DFT results

| Formula | Case | Method | Remark | Adsorption energy for molecular (undissociated) adsorption, negative if favorable [eV] |
|---|---|---|---|---|
| methylated amorphous SiO$_2$ with 2.8 Si-CH$_3$/nm² and 1.4 OH/nm² (model of SiOCH) | (cyclopentadienyl)tris(dimethylamido)hafnium adsorbed, A = 1.45 nm² per cell | r2SCAN+rVV10 | not checked against measurements; one patch of a glass that a learned potential made; the slab may have a lower form | -1.01 |